First-principles data

When interstitial Na (Na_i) in MgZnSe2 (P-4m2, tetragonal) (alloy with ordered site occupancies, growth conditions best suited to forming the defect, μ_Na − μ_Na(elemental) = -1.12 eV) is calculated with r2SCAN+rVV10 with HSE06 band edges (remark: a lower state may be missing; not checked against measurements), the formation energy with Fermi level at valence band top (charge +1) is -0.75 eV and the formation energy with Fermi level in mid gap is 0.72 eV. When an ordered monolayer of the phosphonic acid C11H25O4P (R-PO(OH)2 → RPO3H* + ½ H2, R = 11-hydroxyundecyl) on clean Ni(111) single-crystal surface (1-molecule cell, 3.21 molecules/nm²) is calculated with rev-vdW-DF2 (remark: this kind of calculation missed its lab check; such changes were mostly too negative), the change in work function on coating is -1.11 eV. We ran DFT-HSE06 on an Y-for-Hf substitution next to a W-for-Hf substitution (YHf–WHf) in monoclinic HfO2 (P21/c, monoclinic) (charge 0, spin 1/2, about C1 symmetry, nucleus: O with 1 W at 1.93 Å and 2 Hf at 2.16 to 2.17 Å, 1.93 Å from the atom with the most spin) (remark: the sign means little, as η is near 1) and found that its quadrupole coupling eQVzz/h of ¹⁷O is -2.61 MHz and its field-gradient asymmetry η is 0.91. We ran transition-state theory with Eckart tunneling on r2SCAN-D4//ωB97X-D3(BJ) on the gas-phase protolysis VOCl3 + H2O2 → VO(OOH)Cl2 + HCl (remark: the same calculation in ωB97M-V missed its lab check on rates) and found that its log10 of the rate constant in cm³ molecule⁻¹ s⁻¹ (100 °C, high-pressure limit) is -18.0, its log10 of the rate constant in cm³ molecule⁻¹ s⁻¹ (200 °C, high-pressure limit) is -17.3, its log10 of the rate constant in cm³ molecule⁻¹ s⁻¹ (300 °C, high-pressure limit) is -16.7 and its log10 of the rate constant in cm³ molecule⁻¹ s⁻¹ (400 °C, high-pressure limit) is -16.3.